First-principles data

HSE06 run on alpha-quartz SiO2 [P3_221, trigonal], pair made of copper at an interstitial site and substitutional sulfur on the oxygen site, charge 0, spin 1/2, about C1 symmetry, nucleus: S with 2 Si at 2.04 to 2.42 Å and 1 Cu at 2.22 Å, part of the defect, 2.22 Å from the atom with the most spin (remark: this charge is never the stable one) finished: e²Qq/h of ³³S = 15.4 MHz, η_EFG = 0.45, spin density integrated over the atom's Voronoi cell = 0.231 electrons, s contribution to the site's PAW-sphere spin magnetisation = 0.018 electrons, atomic p spin population ρp (PAW sphere) = 0.142 electrons, d-orbital spin population in the atom's PAW sphere = 0.006 electrons